Simulation summary

[r2SCAN] Al9Si2O16(BO3) in Cm: field gradient Vzz (B) = 2.58 ×10²¹ V/m², field gradient's asymmetry (B) = 0.13, quadrupole coupling size (B) = 2.53 MHz, highest NQR line (B) = 1.27 MHz
[r2SCAN+rVV10] triclinic C9H24Cl2N2O in P-1: elastic constant (C44) = 1.8 GPa, elastic constant (C55) = 4.1 GPa, elastic constant (C66) = 9.4 GPa, elastic constant (C14) = -1.1 GPa, elastic constant (C15) = 2.8 GPa, elastic constant (C16) = 1.0 GPa
[r2SCAN] BaCaGa4O8 in Imm2: field gradient Vzz (Ba) = -11.8 ×10²¹ V/m², field gradient's asymmetry (Ba) = 0.26, quadrupole coupling size (Ba) = 67.2 MHz, highest NQR line (Ba) = 34.0 MHz, field gradient Vzz (Ca) = -3.17 ×10²¹ V/m², field gradient's asymmetry (Ca) = 0.40
[r2SCAN shifted to the HSE06 gap] MgTa2S4 in Imm2: refractive index at long wavelengths = 3.32, electronic permittivity = 11.1, refractive index at 589 nm = 4.61, birefringence at long wavelengths = 0.652, birefringence at 589 nm = 2.232, onset of direct absorption at 1 per μm = 1.82 eV
[r2SCAN] trigonal Ga2LaMgPd2 in P-3m1: energy of formation = -0.79 eV per atom
[r2SCAN] hexagonal AsC2GaNb4 in P-6m2 (remark: metallic, and in good metals electrons carry most of the heat): bulk over shear modulus = 1.70, longitudinal sound speed = 6.72 km/s, transverse sound speed = 3.86 km/s, mean sound speed = 4.29 km/s, Debye temperature = 524 K, minimum lattice thermal conductivity = 1.4 W/(m K)
[r2SCAN] RuSi in Pnma: absorption of a small sphere in water (400 to 700 nm) = 11 μm²/μm³, absorption of a small sphere in water (700 to 1350 nm) = 4.9 μm²/μm³
[r2SCAN] ScAlB4 in Pbam: reflectance (450 nm) = 43 %, reflectance (550 nm) = 45 %, reflectance (633 nm) = 49 %, reflectance (650 nm) = 49 %